PBEsol predicts that the band of the rock of NH2 bonded to Si (mixed with the motion of the slab's own bonds; 7 modes per cell) at the reacting site before the step N-H* + HfCl4 → N-HfCl3* + HCl on (101)-oriented alpha-cristobalite SiO2 with 4.9 surface NH2 sites per nm² (slab model with a cell area of 1.6 nm²) (remark: not checked against measurements; one of several forms of this termination; rough, from few k-points) has an IR band intensity per simulation cell (sum over both field directions parallel to the surface) of 850 km/mol.